Within MACE-MPA-0 (machine-learned potential), Fe8Co6MnNi (Fmmm) is found to have a bulk elastic modulus of 188 GPa. HfZr2Cu (P4/mmm) was studied in PBEsol, where its bulk elastic modulus equals 116 GPa. AuCuF6 (R-3) was studied in PBEsol, where its bulk elastic modulus equals 27 GPa. CaAuAl2 (Cmcm) was studied in PET-MAD-S 1.6 (machine-learned potential), where its bulk elastic modulus equals 70 GPa. TiV3In2 (Amm2) was studied in PET-OMat-S (machine-learned potential), where its bulk elastic modulus equals 115 GPa. Within PBEsol, Ba2SiO2S2 (P2_1/m) is found to have a bulk elastic modulus of 45 GPa. Within PET-OMAD-S (machine-learned potential), ordered In0.5Al0.5P0.5Sb0.5 (Cm) is found to have a bulk elastic modulus of 57 GPa. Within MACE-MPA-0 (machine-learned potential), Co2Pd4Ni5 (C2/m) is found to have a bulk elastic modulus of 188 GPa. Within PBEsol, TiV2C2 (R-3m) is found to have a bulk elastic modulus of 239 GPa. Hf3Zr6N (Cmc2_1) was studied in PBEsol, where its bulk elastic modulus equals 114 GPa. Within r2SCAN, ordered InTe0.25S0.75 (Pm) is found to have a bulk elastic modulus of 23 GPa. Sr4Ca3 (I4/mmm) was studied in PET-MAD-S 1.6 (machine-learned potential) (remark: doubtful: it relaxed to a cell whose proportions differ from the given one's by over 8%), where its bulk elastic modulus equals 14 GPa.